Simulation summary

β-MoSi2 (P6222), Fe substituting for Mo, 1 in 9; DFT (PBEsol); total magnetization of the cell 1.938 μB; largest local magnetic moment (spin contribution) 1.478 μB
β-Li3TaO4, palladium replacing lithium (Pd_Li) (site 1 of 3), 1-in-12 replacement; vdW-DF; total magnetization of the cell 1 μB; largest local magnetic moment (spin contribution) 0.686 μB
ordered Hg0.8Zn0.2Se (I-4m2), silver replacing zinc (Ag_Zn), 1-in-5 replacement; DFT (LDA) (remark: doubtful); total magnetization of the cell 0.000 μB; largest local magnetic moment (spin contribution) 0.000 μB
PbZrO3 (P21/c), phosphorus replacing oxygen (P_O) (next to 3 Zr), 1-in-24 replacement; DFT (r2SCAN); total magnetization of the cell 1 μB; largest local magnetic moment (spin contribution) 0.404 μB